Calculated properties

HfZrO4 (#2), substitutional fluorine impurity at the oxygen site (F_{O}), an ordered alloy, on the 2i site with 1 Hf + 2 Zr + 1 O neighbours at a mean 2.20 Å | r2SCAN | distance from the F atom to its nearest neighbour, Hf (charge 0): 2.15 Å | displacement of the F atom from the lattice site (charge 0): 0.05 Å
tetragonal HfO2, substitutional fluorine impurity at the oxygen site (F_{O}) | DD-RSH-CAM (remark: this charge state isn't settled) | distance from the F atom to its nearest neighbour, Hf (charge +1): 2.14 Å | displacement of the F atom from the lattice site (charge +1): 0.16 Å | distance from the F atom to its nearest neighbour, Hf (charge -3): 2.15 Å | displacement of the F atom from the lattice site (charge -3): 1.63 Å